Calculations on LiNaSeO4 [F-43m] with MN15-L (remark: doubtful) yield a hole mass (harmonic mean over directions) of 2.303 m_e.
Calculations on BaAl2O4 [P6322] (+1.5% uniaxial strain along [1-100]) with rigid-ion Morse (force field) yield an energy relative to the unstrained cell of 0.690 meV/atom and a uniaxial stress, positive in tension of 0.986 GPa.